Within r²SCAN+rVV10, MeOH adsorbed on amorphous Al2O3 with 7.2 OH per nm² (undissociated, 0.90 molecules/nm²) (remark: one small patch, and a learned potential made the glass; the surface is metastable, as it has a lower form) is found to have a shortest interfacial O-Al bond, adsorbate O to substrate Al of 1.98 angstrom, a largest change in carbon-oxygen bond length on adsorption of 0.027 angstrom, a largest change in carbon-hydrogen bond length on adsorption of -0.006 angstrom and a largest change in oxygen-hydrogen bond length on adsorption of 0.006 angstrom.
OH adsorbed on bare NiAl(110) (coverage 1.08 per nm², intact) was studied in RPBE, where its shortest interfacial O-Al bond, adsorbate O to substrate Al equals 1.97 angstrom.
adsorbed OH on bare Al(111) (undissociated, 0.91 molecules/nm²) was studied in rev-vdW-DF2, where its shortest interfacial O-Al bond, adsorbate O to substrate Al equals 2.06 angstrom.